## HfI3 (No. 193), at the r2SCAN equilibrium geometry
r²SCAN with spin–orbit coupling + Boltzmann transport with a constant mean free path results
remark: the same calculation in r2SCAN missed its lab check; without dispersion, so weakly bound layers or chains may lie too far apart; so anisotropic that a polycrystal's value can lie far from the mean
ordinary Hall effect (OHE) coefficient in a weak a-axis magnetic field at 295 K (negative for electrons): -22.2 ×10⁻¹⁰ m³/C
low-field ordinary Hall coefficient RH at 295 K for B ∥ c: -259 ×10⁻¹⁰ m³/C
orientationally averaged weak-field ordinary Hall coefficient at 295 K: -101 ×10⁻¹⁰ m³/C